Calculated properties

With RPBE on rescaled r2SCAN geometries, we obtain for H trapped at a vacancy of Nb in Nb2N in P-31m (H next to 3 Nb and 1 N) (remark: not checked against measurements) an Eb of interstitial H to the vacancy (no ZPE, Eb > 0 for attraction) of 0.37 eV and a trapping energy of interstitial hydrogen at the vacancy (positive if trapping is favourable, including r2SCAN zero-point energy) of 0.32 eV.

Calculations on H bound to a monovacancy in hexagonal cobalt metal in P63/mmc (FM order, CN(H–Co) = 5) with r2SCAN on rescaled RPBE geometries (remark: this functional tends to overestimate metals' moments) yield an Eb of interstitial H to the vacancy (no ZPE, Eb > 0 for attraction) of 0.20 eV and a ZPE-corrected binding energy Eb between interstitial H and the vacancy (RPBE ZPE, positive when binding is favourable) of 0.22 eV.